DFT results

vdW-DF predicts that CoFe (space group Cmmm) has a net magnetic moment of 2.13 μB/atom. Experimentally, CoFe (Pm-3m) has a saturation moment per atom of 2.42 μB (ordered alloy).
DFT-PBE predicts that Cs2SnPbCl3Br3 (space group Pm) (at p = 4.5 GPa) has a mean electron effective mass of 0.22 m_e.
GFN1-xTB (tight binding) gives L12 trinickel silicide (biaxially strained by +1.2% in the (111) plane) an energy relative to the unstrained cell of 1.370 meV/atom and a mean in-plane stress, positive in tension of 0.813 GPa.
PBE+D3(BJ) predicts that ordered WS1.5Se0.5 (space group P-6m2) has a volume of 18.0 Å³/atom.
DFT-PBE predicts that GaAl5P6 (space group Pm) (remark: doubtful: it includes the strain energy of another functional's geometry) has a formation energy of -0.60 eV/atom.
DFT-PBEsol predicts that WMoO6 (space group P4cc) (-2.25% biaxial strain in the (001) plane) (remark: doubtful) has a hole mass (harmonic mean over directions) of 1.101 m_e.
MACE-MPA-0 (machine-learned potential) gives Sr2RuNbO6 (space group P4/mmm) a shear modulus (Hill average) of 64.02 GPa, a Young's modulus (Hill average) of 169.2 GPa, an elastic constant C11 of 239.9 GPa, an elastic constant C12 of 130.4 GPa, an elastic constant C13 of 105.7 GPa and an elastic constant C33 of 258.5 GPa.
DFT (LDA) predicts that Ti2Ni2AlP (space group R3m) has a formation energy of -0.76 eV/atom.
DFT-PBEsol predicts that InAlPAs (space group Pmm2) (ε_[001] = +0.5%, uniaxial) (remark: doubtful) has a static dielectric constant of 13.2.
DFT-PBE gives ScCrH2 (space group Pmmm) a density of states within about 0.2 eV of the Fermi level of 0.405 states/eV per atom, a mean Fermi velocity of 3.282 10⁵ m/s, a spin polarisation near the Fermi level of -12.89 % and a largest spin moment on one atom of 1.778 μB.
PBE+rVV10L gives KMgScN2 (space group P-4m2) (+2.4% uniaxial strain along [001], other dimensions held) an energy relative to the unstrained cell of 2.080 meV/atom and a uniaxial stress, positive in tension of 1.531 GPa.
DFT-PBE predicts that ZrMnSi (space group Pmc21) has a volume of 15.6 Å³/atom.